Calculated properties

Q: What does ωB97M-V/SMD//B3LYP-D4 give for the aqueous oxidation of the Ge-H bond in GeH₃-H by H₂O₂ with NH₃ (concerted oxidation pathway, 3 extra explicit waters, 1 mol L⁻¹ pre-associated etchant) (remark: this method missed its lab check; probably too high, as this functional overestimates saddles with a long O-O bond)?
A: The electronic energy of the transition state relative to the separated reactants (Ge-O forms, H-O forms, Ge-H breaks, O-O breaks and H transfer) is 122.6 kJ/mol.

Task: estimate the ωB97M-V/SMD//B3LYP-D4 result for the aqueous oxidation of the Ge-H bond of GeH(SiH₃)₂-H (a SiGe cluster model) by H₂O₂ with NH₃ (concerted oxidation pathway, 3 extra explicit waters, 1 mol L⁻¹ pre-associated etchant) (remark: this method missed its lab check; probably too high, as this functional overestimates saddles with a long O-O bond).
Answer: electronic energy of the transition state relative to the separated reactants (Ge-O forms, H-O forms, Ge-H breaks, O-O breaks and H transfer) 107.1 kJ/mol